{"compound": "layer of atomic N on the Al-terminated θ-CuAl2(001) surface", "system": "9.6 N atoms per nm²", "method": "r2SCAN+rVV10 on rescaled rev-vdW-DF2 geometries", "remark": "the same calculation in rev-vdW-DF2 missed its lab check on pure metals; the layer reconstructs the surface, and other reconstructions may be lower; metastable, as a structure with another adatom moved lies lower", "mean adsorption energy per N atom (N taken from gaseous NH3 minus 3/2 H2, negative if exothermic) [eV]": -0.68}
{"compound": "P-doped 2H-MoS2 (P63/mmc) with 1% of S sites substituted (3.7×10²⁰ cm⁻³)", "system": "layered crystal in bulk form, ordered neutral dopants, lattice vectors from the r2SCAN+rVV10-relaxed undoped crystal", "method": "r2SCAN on r2SCAN+rVV10 geometries", "remark": "not checked against measurements", "(E_VBM − E_F)_SOC − (E_VBM − E_F)_noSOC for the rigid-band pristine host with the same number of holes [eV]": 0.000}
{"compound": "RuAl", "space_group": "Pm-3m, cubic", "system": "step running parallel to [011] on Al-terminated (100) terraces, unreconstructed, one layer high, from the vicinal (2 -1 1) surface with terraces 4.2 Å wide, second lowest-energy edge termination in PBEsol at midway chemical potentials, whose least coordinated atom is Al with 4 neighbours, with 1 more Al atom per period than the crystal and its terraces would have", "method": "RPBE on rescaled PBEsol geometries", "remark": "the same calculation in r2SCAN+rVV10 missed its lab check", "ledge energy per edge period with μ at the mean of its pure-element bounds [meV]": 1752, "formation energy per unit length of step edge (chemical potentials centered between the pure-element bounds) [meV/Å]": 410.1, "step energy per repeat unit under Ru-rich conditions (Δμ_Ru = 0 relative to elemental Ru) [meV]": 2381, "step energy per repeat unit under Al-rich conditions (Δμ_Al = 0 relative to elemental Al) [meV]": 1122}
{"compound": "zinc-blende InP", "system": "P self-interstitial, charge 0, spin 1/2, about Cs symmetry, nucleus: P with 1 P at 2.13 Å and 3 In at 2.45 to 2.94 Å, part of the defect and with the most spin", "method": "r2SCAN on HSE06 geometries", "remark": "the isotropic part lacks core polarization", "isotropic ³¹P hyperfine coupling constant [MHz]": 107, "³¹P anisotropic hyperfine coupling constant b (A∥ = a + 2b) [MHz]": 187}
{"compound": "amorphous SiO2 with a surface F coverage of 4.1 nm⁻²", "system": "etch step (*O)2SiF2 + H2O(g) → (*O)SiF2(OH) + *OH (H2O breaking the Si-O back bond), at the silicon atom that originally has 1.56 and 1.58 Å Si-F bonds and 1.60 and 1.61 Å Si-O bonds, losing the 1.61 Å bond, 1.45 nm² per cell", "method": "r2SCAN+rVV10", "remark": "this method missed its lab check on barriers; one patch of a glass that a learned potential made; one site of one small amorphous model; the surface is metastable, as it has a lower form", "barrier height ΔE‡ above the adsorbed pre-reaction complex [eV]": 1.18, "E(TS) − E(separated reactants) [eV]": 0.81, "E_a (reverse) [eV]": 0.90, "overall energy barrier (largest rise from any state to a later one) [eV]": 1.18}
{"compound": "Ti", "space_group": "P63/mmc, hexagonal", "system": "vacancy-mediated migration of Mo, replacing titanium, with a titanium-site vacancy as its partner", "method": "r2SCAN", "remark": "not checked against measurements", "solute–vacancy binding energy (positive = attractive) [eV]": 0.15}
{"compound": "the gas-phase reaction Al(N(CH3)2)2(hfac) → Al(CH3NCH2)(hfac) + HN(CH3)2", "system": "hfac: hexafluoroacetylacetonate", "method": "r2SCAN+rVV10//PBE0-D3(BJ)", "remark": "the same calculation in ωB97M-V missed its lab check on main-group barriers; the saddle lies below the separated products", "enthalpy of activation at 298 K for a single step [kJ/mol]": 208.1}
{"compound": "wurtzite GaN", "space_group": "P63mc, hexagonal", "system": "N-site P next to Ga-site Ca, charge +1, C1 symmetry, atom: the defect's P, with 1 N, 3 Ga and 1 Ca as neighbours", "method": "r2SCAN", "largest wavenumber from the one-atom partial Hessian (rest of the lattice frozen) [cm^-1]": 501, "single-atom vibrational frequency along the axis of intermediate stiffness with all other atoms frozen [cm^-1]": 419, "Einstein wavenumber along the softest principal axis (all other atoms fixed) [cm^-1]": 392}